SiC (P63mc), Na occupying an interstitial site at a (5,3)-type triple Shockley fault lying in the (0001) plane, 4H polytype, Zhdanov numbers counted towards the Si face, charge +1 | HSE06 on r2SCAN geometries (VASP) (remark: not checked against measurements; uncertain by about 0.01 eV from the potential step across the fault) | energy of segregation from the guest's lower-energy side of the polar fault to its preferred site within or next to the fault (negative when bound) 0.193 eV
RuAl (Pm-3m), Ta substituting for Al at the (110) antiphase boundary, with a shift of 1/2[1-11], after sliding sideways from the ideal structure | r2SCAN meta-GGA (remark: not checked against measurements) | segregation energy at the site closest to the fault plane (negative = bound) 0.249 eV | E_seg at the most stable site near the fault, negative for binding -0.003 eV